AM05 run on BaNi₂Sn₂O₇ (I4/mmm) (remark: not the ground state) finished: net spin moment = 0.3 μB/atom
DFT-LDA run on BaPdZn₂Si (I4mm), +4.5% shear strain between [110] and [001] finished: average DOS within approximately ±0.2 eV of the Fermi level = 0.459 states/eV per atom
GAM run on SrSbO₂Cl (Cmcm) finished: hole effective mass (harmonic mean over directions) = 2.776 mₑ, arithmetic mean of the Voigt and Reuss shear moduli = 17.55 GPa, polycrystalline Young's modulus (Hill) = 46.40 GPa, Voigt-Reuss-Hill Poisson ratio ν_VRH = 0.322, longitudinal sound velocity vl (polycrystalline) = 3.820 km s⁻¹, shear sound speed (polycrystalline) = 1.957 km s⁻¹
HSE06 hybrid DFT run on Mg2BeCd3Te6 (P3m1) finished: computed Eg = 2.0 eV
WC run on Ca₃Mg₂Cu₂As₄ (P3̄m1) (remark: doubtful: it includes the strain energy of another functional's geometry) finished: formation enthalpy = -0.9 eV atom⁻¹
r2SCAN meta-GGA run on LiTlCl2 (Cmcm), +1.5% biaxial strain in the (010) plane (remark: without LO-TO splitting) finished: highest-frequency Γ mode without LO–TO splitting = 361 cm^-1
r2SCAN+SOC run on vanadium digermanide (I4/mmm) finished: average DOS within approximately ±0.2 eV of the Fermi level = 0.407 states/eV per atom, average Fermi velocity = 5.168 10⁵ m/s
HSE06 hybrid DFT run on Hf₂TiRu₃Fe₃Ge₃ (Imm2) finished: hole effective mass (harmonic mean over directions) = 0.265 mₑ, mixing enthalpy with respect to F4̄3m TiRuFeGe and F4̄3m HfRuFeGe = 7.640 meV per atom
r2SCAN meta-GGA run on InB3As4 (Cm) finished: formation enthalpy = 0.1 eV atom⁻¹
HISS run on RbLiZnF₆ (P312), on the lattice of RbLiHgF6 (remark: doubtful: a missing or small moment may come from starting with too little spin, or none) finished: average DOS within approximately ±0.2 eV of the Fermi level = 1.074 states/eV per atom
HSE06 hybrid DFT run on V6AlSn (Amm2) finished: average DOS within approximately ±0.2 eV of the Fermi level = 0.474 states/eV per atom
DFT (PBEsol) run on ScAlSi₂O₇ (C2) finished: volume per atom = 10 Å³ per atom